## CuSn<sub>3</sub>O<sub>4</sub> (Pmm2, no. 25), neutral vacancy on the O sublattice (next to 2 Cu and 2 Sn), 32-atom supercell, referenced to the pure elements
r2SCAN meta-GGA results
remark: doubtful: it includes the strain energy of another functional's geometry
E<sub>form</sub>: 2.42 eV

## Ti<sub>3</sub>CrN<sub>4</sub> (P4/mmm, no. 123)
r2SCAN meta-GGA results
cell parameter a: 2.987 Å
unit-cell edge length c: 8.433 Å

## (0001)-oriented corundum-type In<sub>2</sub>O<sub>3</sub> surface (R-3c, no. 167), film thickness 12.1 Å
DFT (PBEsol) results
average nearest-neighbour interatomic distance: 2.088 Å
geometric slab thickness excluding atomic radii: 9.915 Å
shortest interatomic contact: 1.990 Å

## (11-20)-oriented CaMgTe<sub>2</sub> surface (P3m1, no. 156), film thickness 11.8 Å
DFT (PBEsol) results
E<sub>vac</sub> − E<sub>VBM</sub>: 5.32 eV

## (11-20)-oriented MgZn<sub>2</sub>Te<sub>3</sub> surface (P3m1, no. 156), film thickness 6.5 Å
DFT (PBEsol) results
E<sub>vac</sub> − E<sub>VBM</sub>: 5.37 eV

## Bi<sub>4</sub>O<sub>4</sub>TeSe (Cmmm, no. 65)
PW91 results
remark: doubtful: it includes the strain energy of another functional's geometry
enthalpy of mixing ΔH<sub>mix</sub> from the I4/mmm end members Bi<sub>2</sub>O<sub>2</sub>Se and Bi<sub>2</sub>O<sub>2</sub>Te: 9.546 meV/atom

## (010)-oriented Al<sub>5</sub>InP<sub>3</sub>As<sub>3</sub> surface (Cm, no. 8), film thickness 6.0 Å
HSE06@PBE results
calculated band gap: 1.01 eV

## (010)-oriented In<sub>3</sub>AsSb<sub>2</sub> surface (Imm2, no. 44), film thickness 13.8 Å
DFT (PBE) results
surface energy σ: 0.35 J m-2

## CdI2-type VTe<sub>2</sub>, free-standing 2D crystal, 1L
DFT-LDA results
net spin moment: 0.09 μB per atom

## SnSi2Ge3 (I-4m2)
GLLB-SC results
m<sub>h</sub>* (harmonic average over directions): 0.104 mₑ

## Ge<sub>2</sub>NI (Pmn2<sub>1</sub>, no. 31), free-standing 2D crystal, 1L
DFT-LDA results
calculated minimum direct band gap: 0.933 eV

## AgBiOCl<sub>2</sub> (Cmcm, no. 63), free-standing 2D crystal, 1L
r2SCAN+D3(BJ) results
calculated minimum direct band gap: 1.475 eV

## (110)-oriented CoFe surface (Pm-3m, no. 221), film thickness 11.9 Å
DFT-LDA results
remark: doubtful: it includes the strain energy of another functional's geometry
surface energy σ: 3.10 J m-2

## (110)-oriented zincblende InP surface, film thickness 4.2 Å
r2SCAN meta-GGA results
surface energy σ: 0.59 J m-2
measured: surface energy 0.86 J/m² (single crystal, (110) face, indentation bend fracture)

## InGaSe<sub>2</sub> (P-3m1, no. 164), free-standing 2D crystal, 1L
HSE06@PBE results
calculated minimum direct band gap: 2.462 eV

## NbW<sub>2</sub>S<sub>6</sub> (Cm, no. 8)
PBE+D3(BJ) results
E<sub>f</sub>: -1.04 eV atom⁻¹

## CdSn<sub>2</sub>O<sub>3</sub> (C2/m, no. 12), N dopant on an O site (next to 1 Cd and 3 Sn), 1 of 18 replaced
PBEsol+D3(BJ) results
calculated max. energy gap near E<sub>F</sub>: 0.524 eV
calculated E<sub>LUMO</sub> − E<sub>HOMO</sub>: 0.103 eV

## AsPN<sub>2</sub>F<sub>4</sub> (Cm, no. 8), Si dopant on a N site (site 1 of 2), 1 of 6 replaced
DFT-LDA results
total spin moment m<sub>s</sub> of the cell: 1 μ_B
largest local spin magnetic moment μ<sub>spin</sub>: 0.238 μ_B

## CuAu-ordered Ga<sub>2</sub>AsSb
DFT (PBEsol) results
cell parameter a: 4.174 Å
unit-cell edge length c: 5.911 Å

## Zn2CdHgSe4 (P-42m)
HSE06 hybrid DFT results
calculated band gap: 1.21 eV

## L12 PtAu<sub>3</sub>
r2SCAN meta-GGA results
bulk elastic modulus: 179 GPa

## Ga<sub>2</sub>Al<sub>2</sub>Se<sub>3</sub>S (P3m1, no. 156), Cl dopant on a S site (site 1 of 2), x_Cl = 12.5%
HSE06 hybrid DFT results
calculated max. energy gap near E<sub>F</sub>: 0.498 eV
calculated E<sub>LUMO</sub> − E<sub>HOMO</sub>: 0.000 eV

## (11-20)-oriented Cd<sub>2</sub>ZnTe<sub>3</sub> surface (P3m1, no. 156), film thickness 9.0 Å
PW91 results
calculated minimum direct band gap: 1.645 eV

## TiSb<sub>2</sub> (I4/mcm, no. 140)
r2SCAN meta-GGA results
E<sub>f</sub>: -0.42 eV atom⁻¹